First-principles data

* β-Si3N4(0001) surface terminated with 6.0 NH2 and 6.0 NH per nm², band of the antisymmetric N-H stretch of weakly hydrogen-bonded NH2 bonded to Si (7 modes per cell) at the reacting site before the step N-H* + MoF6 → N-MoF5* + HF, 1.5 nm² cell: r2SCAN+rVV10 (remark: such values missed their lab check in r2SCAN+rVV10; rough for a hydrogen-bonded group) anharmonic wavenumber (Morse estimate) 3442 cm-1
* amorphous SiO2 with 4.1 OH per nm², band of the O-H stretch of hydrogen-bonded OH bonded to Si (one mode per cell) at the reacting site after the step O-H* + O-SiH3* → (O)2SiH2* + H2 (earlier: SiH3(NiPr2) binds at O-H and loses NiPr2 as HNiPr2), 1.5 nm² cell: r2SCAN+rVV10 (remark: such values missed their lab check in r2SCAN+rVV10; one small patch, and a learned potential made the glass; the product may have lower forms; rough for a hydrogen-bonded group) anharmonic wavenumber (Morse estimate) 3514 cm-1